1. α-cristobalite SiO2(101) with 4.9 single silanols per nm², band of the symmetric N-C stretch of CH3 bonded to N (3 modes per cell) at the reacting site after the step O-H* + HfCp(NMe2)3 → O-Hf(NMe2)3* + CpH, 1.6 nm² cell: rev-vdW-DF2 (remark: such values missed their lab check in r2SCAN+rVV10; the product may have lower forms) mean harmonic wavenumber weighted by IR intensity 940 cm-1
2. pristine Mo(110), band of the antisymmetric Si-F stretch of F bonded to Mo and Si (one mode per cell) at the reacting site before the step F* + SiF3* → SiF4 (earlier: SiF4 dissociates at its bond to F), 1.1 nm² surface cell: rev-vdW-DF2 (remark: such values missed their lab check in r2SCAN+rVV10) wave number (harmonic) 669 cm-1
3. hydroxyl-terminated α-Al2O3(0001) (15.3 μ-OH/nm²), band of the Mo-F stretch of F bonded to Mo (the lower in wavenumber of 2 such; one mode per cell) at the reacting site after the step O-H* + MoF6 → O-MoF5* + HF, 1.4 nm² surface cell: PBEsol (remark: such values missed their lab check in r2SCAN+rVV10; the product may have lower forms; less sure, as it couples to atoms that were held) wave number (harmonic) 560 cm-1
4. β-phase Si3N4 (0001) surface with areal densities of 6.0 NH2/nm² and 6.0 NH/nm², band of the Mo-N stretch of N bonded to two C and Mo (mixed with the skeletal bend at C bonded to three C and N; the lower in wavenumber of 2 such; one mode per cell) at the reacting site after the step N-H* + Mo(NtBu)2(NMe2)2 → N-Mo(NtBu)2(NMe2)* + HNMe2, 1.5 nm² surface cell: rev-vdW-DF2 (remark: such values missed their lab check in r2SCAN+rVV10; the product may have lower forms; less sure, as it couples to atoms that were held) wave number (harmonic) 526 cm-1
5. cuprite (cuprous oxide), H_i-N_O, charge 0, Cs symmetry, local vibrational mode: the highest of 5, mainly a stretch of N-H: r2SCAN (remark: the structure may be metastable in r2SCAN) wave number within the harmonic approximation 2983 cm-1, harmonic LVM frequency ω after D-for-H substitution at the defect 2179 cm-1, harmonic LVM frequency (defect nitrogen as ¹⁵N instead of ¹⁴N) 2976 cm-1
6. aminated monoclinic HfO2(001), with 3.8 bridging NH2 and 3.8 bridging OH per nm², gain peak (mostly the antisymmetric deformation of CH3 bonded to Si) in the infrared difference spectrum (after less before, reacting groups only, field normal to the surface, 20 cm-1 line width) of the step N-H* + SiMe3(NMe2) → N-SiMe3* + HNMe2, 1.1 nm² cell: r2SCAN+rVV10 (remark: such values missed their lab check in r2SCAN+rVV10; the product may have lower forms) wave number (harmonic) 1462 cm-1